Calculated properties

[PBE] ordered Si0.25Ge0.75O2 (Pmm2): theoretical band-gap energy = 2.03 eV